Simulation summary

## chalcopyrite GaCuTe₂, Se replacing Cu (Se(Cu)), 1 in every 16 substituted
HSE06 results
calculated HOMO-LUMO gap: 0.688 eV
net μ_spin per cell: 1 μB
highest spin moment of any atom: 0.280 μB

## NbTi(1 1 0) surface in P4/mmm, 14.5 Å slab
SOGGA results
electronic density of states near the Fermi level (within about 0.2 eV): 1.622 states/eV per atom

## Ta4WSe10, Nb substituting for Ta (site 4 of 4) in a sheet, 1 in 8
r²SCAN results
workfunction: 5.4 eV

## Au₂Pd₉Mn in P4/mmm, Ag replacing Au (Ag(Au)), 1 in every 4 substituted
HSE06 results
remark: doubtful
net μ_spin per cell: 13.68 μB

## WRu4Al3 in I4/mmm, neutral Al-on-W antisite, 32-atom cell
optB86b-vdW results
electronic density of states near the Fermi level (within about 0.4 eV): 0.494 states/eV per atom

## MgZr2 in C2/m, (10-11) surface, 5.5 Å film
PBEsol results
electronic density of states near the Fermi level (within about 0.2 eV): 0.998 states/eV per atom

## Ni₅PtFe₆ in Cmmm, neutral missing Fe atom (v(Fe)) (next to 4 Fe, 6 Ni and 2 Pt), simulation box of 36 atoms
r²SCAN results
average nearest-neighbor outward relaxation at the defect site: -0.044 Å
greatest distance moved by any host atom: 0.097 Å

## CrTa2NbC4 in R3m, Hf substituting for Nb, 1 in 4
r2SCAN+rVV10 results
remark: doubtful: it includes the strain energy of another functional's geometry
substitutional energy: -1.0 eV

## Zn₄Cd₂Mg₂AsTe₇ in Cm, dopants far apart
r²SCAN results
pair association energy (negative favors association): -0.039 eV

## GeS₂ in I4̄2d, Re replacing Ge (Re(Ge)), 1 in every 10 substituted
r2SCAN0 results
remark: doubtful
calculated maximum bandgap in the neighbourhood of the Fermi energy: 2.636 eV
lab value: undoped GeS2 (phase not stated): band gap = 3.4 eV

## CoAuO₂(101̄0) surface in R3̄m, 8.3 Å slab
r2SCAN+rVV10 results
workfunction: 5.0 eV

## CuAg₅ in P3̄m1, Pt replacing Cu (Pt(Cu)), 1 in every 4 substituted
PBEsol results
electronic density of states near the Fermi level (within about 0.4 eV): 0.269 states/eV per atom

## RbICl in P1̄, Ba replacing Rb (Ba(Rb)), 1 in every 10 substituted
vdW-DF-C09 results
remark: doubtful: it includes the strain energy of another functional's geometry
substitutional energy: -1.9 eV

## Ni5Cu3In4 in P3m1, Sn substituting for In (next to 3 Cu, 3 In and 8 Ni), 1 in 12
PBEsol results
electronic density of states near the Fermi level (within about 0.4 eV): 0.555 states/eV per atom

## NaKPH(112̄0) surface in P3m1, 12.4 Å slab
HSE06 results
calculated direct band gap: 1.567 eV

## Nb2WMo2S10 in Cm, sheet, 2 layers
HSE06+D3(BJ) results
calculated electronic band gap: 0.0 eV